Crystal  Symmetry  Case  Method  Remark  Result
m-ZrO$_{2}$  -  B interstitial defect  r2SCAN  -  net atomic charge of B from Bader analysis, defect charge state -1 0.15 e; net atomic charge of B from Bader analysis, defect charge state -3 -0.68 e
InAl3P4  P-43m  B on P's site, an ordered alloy  r2SCAN  this charge state isn't settled  net atomic charge of B from Bader analysis, defect charge state 0 -1.90 e
sphalerite (ZnS)  -  B interstitial defect  r2SCAN  -  net atomic charge of B from Bader analysis, defect charge state +3 1.75 e; net atomic charge of B from Bader analysis, defect charge state +1 0.82 e; net atomic charge of B from Bader analysis, defect charge state 0 0.43 e; net atomic charge of B from Bader analysis, defect charge state -1 0.26 e
Zn$_{4}$SeS$_{3}$  P$\bar{4}$3m  B substitutional on S, chemically ordered alloy  r2SCAN  this charge state isn't settled  net atomic charge of B from Bader analysis, defect charge state +5 1.51 e; net atomic charge of B from Bader analysis, defect charge state +3 0.72 e; net atomic charge of B from Bader analysis, defect charge state 0 -0.53 e; net atomic charge of B from Bader analysis, defect charge state -1 -0.66 e; net atomic charge of B from Bader analysis, defect charge state -2 -0.70 e